Computed values

Formula  Symmetry  Functional  Energy of mixing from GaAl4P2As3 and GaAl4P2Sb3 in the Imm2 structure [meV/atom]
Ga2Al8P4Sb5As  C2  MACE-MPA-0 (machine-learned potential)  12.58